- orthorhombic MgSiN2 (Pna2_1, no. 33), under uniaxial strain of +1% in the [100] direction: SevenNet-l3i5 (machine-learned potential) energy difference ΔE with respect to the unstrained lattice 0.809 meV atom⁻¹, applied uniaxial stress (σ > 0 for tension) 2.400 GPa
- TlGaSeTe (P3m1, no. 156), (0001) plane strained biaxially by -2.4%: PBE+D3(BJ) energy difference ΔE with respect to the unstrained lattice 6.215 meV atom⁻¹, direction-averaged in-plane stress σ_ip (positive for tension) -1.496 GPa
- SrAuBi (P63/mmc), -0.5% biaxial strain in the (10-10) plane: GGA-PBE energy difference ΔE with respect to the unstrained lattice 0.382 meV atom⁻¹, direction-averaged in-plane stress σ_ip (positive for tension) -0.343 GPa
- MoSe2, isolated sheet, isotropic in-plane strain of +2%: r²SCAN energy difference ΔE with respect to the unstrained lattice 10.73 meV atom⁻¹, average in-plane stress (tensile positive) 2.708 N/m
- TaNb2C3 (P-3m1, no. 164), (0001) plane strained biaxially by -0.8%: MACE-MPA-0 (machine-learned potential) energy difference ΔE with respect to the unstrained lattice 2.728 meV atom⁻¹, direction-averaged in-plane stress σ_ip (positive for tension) -4.837 GPa
- Ti3Co3GeSi2 (P-62m), +0.8% biaxial strain in the (0001) plane: MACE-MPA-0 (machine-learned potential) energy difference ΔE with respect to the unstrained lattice 0.878 meV atom⁻¹, direction-averaged in-plane stress σ_ip (positive for tension) 1.296 GPa
- rocksalt LaAs (Fm-3m, no. 225), +1% uniaxial deformation along [111], cell otherwise fixed: rSCAN energy difference ΔE with respect to the unstrained lattice 0.961 meV atom⁻¹, applied uniaxial stress (σ > 0 for tension) 1.125 GPa
- chalcopyrite CuInS2 (I-42d, no. 122), (001) plane strained biaxially by -2%: GGA-PBE energy difference ΔE with respect to the unstrained lattice 4.116 meV atom⁻¹, direction-averaged in-plane stress σ_ip (positive for tension) -1.420 GPa